Computed values

When the reaction O-SiMe2(NMe2)* + NH2 → O-SiMe(NMe2)(CH2)* + NH3 (hydrogen abstraction by a radical; following O-H* + SiMe2(NMe2)2 → O-SiMe2(NMe2)* + HNMe2; the grafted Si is bonded to one O of the surface) on silanol-terminated SiO2(101) in the α-cristobalite structure, αOH = 4.9 OH/nm² (single silanols only) (1.63 nm² simulation cell) is calculated with ωB97M-V//r²SCAN+rVV10 with a CCSD(T) cluster correction (remark: not checked against measurements; depends on whether the radical takes a hydrogen bond), the activation energy from the adsorbed state is 0.62 eV, the saddle-point energy relative to the separated reactants is 0.41 eV and the Eb,rev referenced to the adsorbed products is 0.81 eV.

We ran r²SCAN+rVV10 on the reaction GeH4(g) → GeH3* + H* (dissociative adsorption; GeH3 goes to the Si adatom and H to the Si rest atom) at an adatom and the nearest rest atom (bare Si and bare Si) on clean Si(111)-2×2 with adatoms (1.54 nm² cell) (remark: this method missed its lab check on barriers) and found that its activation energy from the adsorbed state is 0.80 eV, its saddle-point energy relative to the separated reactants is 0.53 eV, its barrier for the reverse reaction is 2.48 eV and its overall energy barrier (largest rise from any state to a later one) is 0.80 eV.